Calculated properties

Ta4N5 (#87), B interstitial, under 1 bar each of B2H6 and H2, if no compound forms / PBEsol on rescaled r2SCAN geometries (remark: not checked against measurements) / log₁₀ c_eq (dissolved B atoms per host atom, T = 100 °C) -31.4 / log₁₀ c_eq (dissolved B atoms per host atom, T = 400 °C) -15.3 / log₁₀ c_eq (dissolved B atoms per host atom, T = 800 °C) -7.7
Ni2Al3 (#164), B interstitial, B takes a site of Ni and pushes that atom out, under 1 bar each of B2H6 and H2, if no compound forms / PBEsol on rescaled r2SCAN geometries (remark: not checked against measurements; the lowest interstitial has a host atom off its site, which may take a high barrier to reach; in the undisturbed crystal it would dissolve less, bind to vacancies more strongly and perhaps move faster; beyond the dilute limit, so only a formal value) / log₁₀ c_eq (dissolved B atoms per host atom, T = 800 °C) -0.6